DFT results

Pt5Ge (C2/m) by LDA => DOS within ~0.2 eV of EF 0.890 states/eV per atom
ScTiCo4 (F-43m) by LDA+SOC => DOS within ~0.2 eV of EF 1.111 states/eV per atom
In2PdNi (P4/mmm), on the lattice of Mg2PdNi by vdW-DF2 (remark: doubtful: it relaxed to a cell whose proportions differ from the given one's by over 8%) => DOS within ~0.2 eV of EF 0.399 states/eV per atom, ⟨vF⟩ 8.165 10⁵ m/s, maximum site-projected spin moment 0.000 μB
TiRhAg (C2/c) by r2SCAN+SOC => DOS within ~0.2 eV of EF 0.461 states/eV per atom
Nb3C2 (R-3c), on the lattice of Zr3C2 by GGA-PBEsol => DOS within ~0.2 eV of EF 0.635 states/eV per atom
Fe2Pd3Ni (C2/m) by rVV10 => DOS within ~0.2 eV of EF 0.905 states/eV per atom, spin polarisation of the electronic states near the Fermi level -68.91 %, maximum site-projected spin moment 2.953 μB
Sr2YScNi4Zn2 (C222), at the lattice parameters of Sr2YScPt4Zn2 by r²SCAN => DOS within ~0.2 eV of EF 0.624 states/eV per atom
AgInTe2 (R-3m) by LDA (remark: doubtful) => DOS within ~0.2 eV of EF 0.514 states/eV per atom
RhCuTe4 (P2/m) by HSE => DOS within ~0.2 eV of EF 0.224 states/eV per atom
Ag2Cu3Al2 (C2/m) by HSE12 => DOS within ~0.2 eV of EF 0.212 states/eV per atom
Rb2NaBaF6 (Fm-3m) by vdW-DF-cx (remark: doubtful: the average over energy may be far from the value at the Fermi level itself, and can even change the other way) => DOS within ~0.2 eV of EF 1.430 states/eV per atom
TaW2Ti (Imm2), at the lattice parameters of TaW2Mo by GGA-PBEsol => DOS within ~0.2 eV of EF 0.898 states/eV per atom, ⟨vF⟩ 4.324 10⁵ m/s
cubic perovskite BaMoO3 (Pm-3m) by PBEsol+U => DOS within ~0.2 eV of EF 0.364 states/eV per atom
GaAl4N2As3 (R3m) by OFR2 => DOS within ~0.2 eV of EF 0.052 states/eV per atom
La2PSe (P4/mmm) by optPBE-vdW => DOS within ~0.2 eV of EF 0.421 states/eV per atom, ⟨vF⟩ 6.131 10⁵ m/s, ħω_p (directional average) 3.953 eV, bare in-plane plasma frequency ωp,ab 3.944 eV, c-axis unscreened plasma energy 3.971 eV, ρ0λ averaged over transport directions 20.53 10⁻¹⁶ Ω m²
rutile-type IrO2, uniaxially strained by +2% along [100], zero transverse strain by r²SCAN => DOS within ~0.2 eV of EF 0.496 states/eV per atom, ħω_p (directional average) 3.844 eV, ρ0λ averaged over transport directions 12.07 10⁻¹⁶ Ω m², strain energy per atom 4.449 meV/atom, σ (uniaxial, tension positive) 6.592 GPa
TiW2Ir (P4_2/mmc), at the lattice parameters of TiV2Ir by LDA => DOS within ~0.2 eV of EF 0.813 states/eV per atom
InGaAsSb (P4mm), +1.5% biaxial strain in the (001) plane, other dimensions held by optPBE-vdW => DOS within ~0.2 eV of EF 0.393 states/eV per atom, ⟨vF⟩ 7.424 10⁵ m/s, strain energy per atom 3.091 meV/atom, average of the two in-plane principal stresses (tension taken as positive) 1.200 GPa
TaRh2 (Cmmm), +1.6% biaxial strain in the (001) plane by r2SCAN+SOC => DOS within ~0.2 eV of EF 0.430 states/eV per atom, strain energy per atom 8.666 meV/atom, average of the two in-plane principal stresses (tension taken as positive) 5.777 GPa
CaCdBi (I4/mmm) by GGA-PBEsol => DOS within ~0.2 eV of EF 0.252 states/eV per atom, G_VRH 15.35 GPa, Hill-averaged Young's modulus 41.14 GPa, elastic tensor component C11 74.87 GPa, elastic tensor component C12 41.48 GPa, elastic tensor component C13 19.08 GPa
CuAl4Si (R-3m) by SCAN => DOS within ~0.2 eV of EF 0.289 states/eV per atom
Co2GaGe (Fm-3m), (001) biaxial strain, ε = +3% by HSEsol => DOS within ~0.2 eV of EF 0.255 states/eV per atom, spin polarisation of the electronic states near the Fermi level -11.64 %, maximum site-projected spin moment 1.070 μB, strain energy per atom 17.57 meV/atom, average of the two in-plane principal stresses (tension taken as positive) 8.273 GPa
Mg3CuAg2 (P4/mmm) by vdW-DF => DOS within ~0.2 eV of EF 0.317 states/eV per atom
hcp Mg (P6_3/mmc) by r2SCAN+D3(BJ) => DOS within ~0.2 eV of EF 0.350 states/eV per atom, ⟨vF⟩ 9.304 10⁵ m/s, ħω_p (directional average) 7.320 eV, bare in-plane plasma frequency ωp,ab 7.181 eV, c-axis unscreened plasma energy 7.590 eV, ρ0λ averaged over transport directions 10.49 10⁻¹⁶ Ω m²
ordered PtSi0.5Ge1.5 (P3m1), at the lattice parameters of Sn2SiGe3 by HSE03 (remark: doubtful: a control may not isolate what it is meant to, or may not be quite as described) => DOS within ~0.2 eV of EF 0.326 states/eV per atom
ScTiNi4Al2 (P4/mmm), at the lattice parameters of ScTiCu4Al2 by HSE => DOS within ~0.2 eV of EF 0.452 states/eV per atom
Cu3In (I4/mmm) by HSE12 => DOS within ~0.2 eV of EF 0.212 states/eV per atom, ⟨vF⟩ 15.97 10⁵ m/s
Y3NiLi2Al3 (P-62m) by HSE => DOS within ~0.2 eV of EF 0.456 states/eV per atom, spin polarisation of the electronic states near the Fermi level -37.97 %, maximum site-projected spin moment 0.169 μB
CaLaRh2 (P4/mmm) by LDA (remark: doubtful) => DOS within ~0.2 eV of EF 0.536 states/eV per atom, ⟨vF⟩ 4.236 10⁵ m/s
GeSiC (Imm2), under uniaxial strain of -3% in the [100] direction by GFN1-xTB (tight binding) => DOS within ~0.2 eV of EF 0.177 states/eV per atom, strain energy per atom 8.051 meV/atom, σ (uniaxial, tension positive) -4.140 GPa
PdPtGe (P6_3mc) by optB88-vdW => DOS within ~0.2 eV of EF 0.361 states/eV per atom
C15 ZrNi2 by GGA-PBEsol => DOS within ~0.2 eV of EF 1.040 states/eV per atom, ħω_p (directional average) 3.802 eV